At the HSE06 hybrid DFT level, Sb-site Mn in alpha-Sb₂Te₃ (sublattice concentration 1/14) (remark: doubtful: the k-mesh, or the interpolation on it, may be too coarse) shows a net spin moment of the cell of 4 μB. According to TPSS, Pb-site Mg in pyrite-type O₂Pb (space group #205) (12.5% Mg substitution) has a net spin moment of the cell of 2.031 μB and a largest spin moment on one atom of 0.230 μB. At the DFT (PBEsol) level, In-site Sn (site 2 of 2) in Gd₃InO₆ (space group #148) (sublattice concentration 1/4) shows a net spin moment of the cell of 83.07 μB and a largest spin moment on one atom of 6.840 μB. According to DFT (PBEsol), Zn-site Mn in stannite-type Cu₂GeSe₄Zn (sublattice concentration 1/4) (remark: doubtful: the moment doesn't fit the electron count, so bands are partly filled on this k-mesh) has a net spin moment of the cell of 4.899 μB and a largest spin moment on one atom of 4.074 μB. According to HLE17, Te-site P in HgS₃TeZn₃ (space group #156) (sublattice concentration 1/4) (remark: doubtful: the moment doesn't fit the electron count, so bands are partly filled on this k-mesh) has a net spin moment of the cell of 0.582 μB and a largest spin moment on one atom of 0.100 μB. At the r2SCAN meta-GGA level, Cu substituting for Zn in Mg2ZnS2Se (space group Cmc21) (1 in 8) shows a net spin moment of the cell of 1 μB and a largest spin moment on one atom of 0.430 μB. According to vdW-DF2, O-site As (5-fold site) in paraelectric Al₂BaO₄ (sublattice concentration 1/24) has a net spin moment of the cell of 1.006 μB and a largest spin moment on one atom of 0.335 μB. At the r2SCAN+rVV10 level, a neutral Mn antisite on the Al site in Al₂MnO₈W (space group #65) (calculated in a cell of 48 atoms) shows a net spin moment of the cell of 16 μB and a largest spin moment on one atom of 3.180 μB. At the r2SCAN+D3(BJ)-ATM level, a neutral Na monovacancy in NaO₆Sr₃Ta (space group #167) (calculated in a cell of 44 atoms) shows a net spin moment of the cell of 1 μB and a largest spin moment on one atom of 0.138 μB. According to HISS, Cr substituting for V in Hf2VTe6 (space group P-1) (1 in 4) has a net spin moment of the cell of 7.763 μB and a largest spin moment on one atom of 3.517 μB. According to sX-LDA, Ni-site Co in γ′-Fe₃NNi (sublattice concentration 1/8) (remark: doubtful: the cells may be in different spin or electronic states, so their differences needn't come from the stated change) has a net spin moment of the cell of 90.73 μB and a largest spin moment on one atom of 3.590 μB. According to BLYP, In-site W in zinc-blende AsIn (sublattice concentration 1/16) (remark: doubtful) has a net spin moment of the cell of 1.074 μB and a largest spin moment on one atom of 0.713 μB. At the HISS level, a neutral Ge vacancy (next to 3 Ca and 6 Mg) in CaMgGe (space group P31m) (27-atom cell) (remark: doubtful) shows a net spin moment of the cell of 0.500 μB and a largest spin moment on one atom of 0.022 μB. At the PBEsol+D3 level, a neutral Zn vacancy (site 1 of 5) in Mg2Zn5S7 (space group R3m) (42-atom cell) (remark: doubtful: the moment doesn't fit the electron count, so bands are partly filled on this k-mesh) shows a net spin moment of the cell of 1.758 μB and a largest spin moment on one atom of 0.413 μB. According to r2SCAN-L, Sb substituting for Bi in BiInMn2O6 (space group R3) (1 in 4) has a net spin moment of the cell of 34 μB and a largest spin moment on one atom of 4.397 μB. According to DD-r2SCANH, a neutral Ga vacancy (site 2 of 2) in Ga3AlN4 (space group I-42m) (32-atom cell) (remark: doubtful) has a net spin moment of the cell of 0.500 μB and a largest spin moment on one atom of 0.095 μB.